DFT results

compound & symmetry & case & theory & remark & result & expt. \\
\hline
Hf2InC & R3m & (11-20) surface, 8.2 Å film & vdW-DF & - & work function 3.01 eV & - \\
Bi$_2$O$_3$ (bismuth oxide) & Pbcn, #60 & - & MACE-MPA-0 (machine-learned potential) & doubtful: it relaxed to a cell whose proportions differ from the given one's by over 8% & formation energy -1.39 eV per atom & Bi2O3 (P21/c): formation enthalpy = -138 kcal/mol (298 K) \\
Ge$_3$HfPRh$_6$ & P$\bar{6}$m2, #187 & neutral hydrogen interstitial, 33-atom supercell & r2SCAN & - & largest shift of a host atom 0.323 Å & - \\
In$_2$Pt$_9$W & P4/mmm, #123 & aluminum at the platinum position (site 3 of 4), 1 in every 18 substituted & r2SCAN & - & lattice constant a 4.005 Å; lattice constant c 11.86 Å; mean distance from the doped site to its 12 nearest neighbours 2.813 Å; change in volume per atom -0.259 % & - \\
Cd2ZnS2Se & Cm & neutral Se vacancy (site 2 of 2), 24-atom cell, from the pure elements & BEEF-vdW & doubtful: it includes the strain energy of another functional's geometry & formation energy 1.72 eV & - \\
AlO$_4$Pt & I4$_1$md, #109 & neutral platinum-on-aluminum antisite, vs. pure elements, 24 atoms/cell & PBEsol & - & formation energy 6.09 eV & - \\
Sr2CaYMg8Pt4 & Cm & - & PET-OMat-S (machine-learned potential) & - & shear modulus (Hill average) 22.16 GPa; Young's modulus (Hill average) 57.52 GPa; highest zone-centre vibration of the computed cell 258.6 cm⁻¹; energy of mixing from SrCaMg4Pt2 and SrYMg4Pt2 in the Amm2 structure 0.139 meV/atom; Poisson's ratio (Hill average) 0.298; longitudinal speed of sound in a polycrystal 3.704 km/s & - \\
ZrZn3 & P63/mmc & Sc substituting for Zr, 1 in 6 & r2SCAN & - & substitution energy -0.09 eV & - \\
CoPtNi6 & P-6m2 & neutral H interstitial, 24-atom cell, from the pure elements & vdW-DF-cx & doubtful: it includes the strain energy of another functional's geometry & formation energy -0.09 eV & - \\
KIrS2 & R-3m & neutral Ir vacancy, 28-atom cell, from the pure elements & LDA & doubtful: it includes the strain energy of another functional's geometry & formation energy 2.73 eV & - \\
Ag$_3$Pt & I4/mmm, #139 & copper at the silver position (site 1 of 2), 1 in every 24 substituted & r2SCAN & - & lattice constant a 4.057 Å; lattice constant c 8.009 Å; mean distance from the doped site to its 12 nearest neighbours 2.815 Å; change in volume per atom -0.917 % & - \\
Ga5Al2P7 & Cm & - & HSE06 & - & theoretical widest gap near the Fermi level 2.270 eV; theoretical gap between filled and empty levels 2.270 eV & - \\
BaPt$_2$Zn$_2$ & I4/mmm, #139 & - & HSE12 & - & density of states within about 0.4 eV of the Fermi level 0.254 states/eV per atom & - \\
CoNi & Pnma, #62 & (1 0 0) surface plane, 8.5 Å slab & HSE03 & - & work function 4.44 eV & - \\
In$_6$Zr & Fm$\bar{3}$m, #225 & neutral helium interstitial, 28-atom supercell & r2SCAN & - & density of states within about 0.4 eV of the Fermi level 0.495 states/eV per atom & - \\
Ni$_2$RhTa & Amm2, #38 & neutral carbon interstitial, 32-atom supercell & r²SCAN+rVV10 & - & density of states within about 0.4 eV of the Fermi level 0.487 states/eV per atom & - \\
Cr$_2$Pd$_9$Sc & P4/mmm, #123 & neutral palladium-on-scandium antisite, vs. pure elements, 48 atoms/cell & PET-OMat-S (machine-learned potential) & not the ground state & formation energy 3.29 eV & - \\
Cu$_2$Ni$_7$ & P$\bar{6}$2m, #189 & - & EAM (force field) & - & bulk modulus 155 GPa & - \\
Cs2CaCd2O4 & C2/m & neutral Ca-on-Cd antisite, 27-atom cell & PBEsol & - & theoretical widest gap near the Fermi level 1.558 eV; theoretical gap between filled and empty levels 1.558 eV & - \\
Pd8Cu & I4/mmm & (110) surface, 11.5 Å film & HISS & doubtful: it includes the strain energy of another functional's geometry & surface energy 1.42 J/m² & - \\
Ni$_4$PtSc$_5$ & P4/mmm, #123 & (1 0 1) surface plane, 9.3 Å slab & vdW-DF3-opt2 & - & density of states within about 0.2 eV of the Fermi level 0.756 states/eV per atom & - \\
AlAsGeSr$_2$ & P2$_1$/m, #11 & - & HSE06 & - & lattice constant a 7.680 Å; lattice constant b 4.285 Å; lattice constant c 9.469 Å; density 3.899 g/cm³; mean distance to the nearest neighbour 2.665 Å; β of the conventional cell 107.0 ° & - \\
Co$_4$Ge$_6$Hf & I$\bar{4}$2m, #121 & (0 0 1) surface plane, 8.5 Å slab & r2SCAN & - & density of states within about 0.2 eV of the Fermi level 0.499 states/eV per atom & - \\
CdInSbS & R3m & (11-20) surface, 4.4 Å film & HSE06 & - & theoretical band gap 2.64 eV & - \\